{"compound": "P42/nmc tetragonal Hf0.5Zr0.5O2 containing 6.25% germanium on the metal sites", "system": "epitaxially strained to the (111) plane of the polar phase at +2% biaxial strain, in its own lowest-energy orientation, single Hf15Zr15Ge2O64 SQS", "method": "DFT-r2SCAN", "remark": "the same calculation in r2SCAN+rVV10 missed its lab check; the tetragonal cell is distorted, and is tetragonal only on average", "εr^S (static, mean)": 31.8, "out-of-plane static dielectric constant (constant strain, fourfold axis ~55° from the surface normal)": 28.5, "smallest principal component of the clamped static dielectric tensor": 19.8, "median principal value of the static relative permittivity tensor, constant strain": 32.4, "highest principal static relative permittivity at constant strain": 43.2}
{"compound": "hydroxylated α-Al2O3(0001) slab bearing 15.3 bridging OH per square nanometer of surface", "system": "band of the O-H stretch of hydrogen-bonded OH bonded to two Al (one mode per cell) at the reacting site before the step O-H* + SiMe3Cl → O-SiMe3* + HCl, simulation cell of 1.4 nm²", "method": "HSE06-D3(BJ)", "remark": "not checked against measurements", "integrated IR absorption intensity per cell, polarised along the surface normal [km/mol]": 0.4}
{"compound": "gaseous CoO", "method": "ωB97M-V//PBE0-D3(BJ)", "multiplicity of the electronic ground state": 4}
{"compound": "amorphous SiO2 with 4.1 OH/nm²", "system": "reaction OH* + FC6H4NH2 → C6H5FN* + H2O, supercell area of 1.45 nm²", "method": "r2SCAN+rVV10", "remark": "one patch of a glass that a learned potential made; the slab has a lower form", "transition-state Bader charge of the reacting Si atom [e]": 3.32, "transition-state Bader charge of the reacting O atom [e]": -1.27, "transition-state Bader charge of the reacting N atom [e]": -1.47, "transition-state Bader charge of the reacting H atom [e]": 0.57}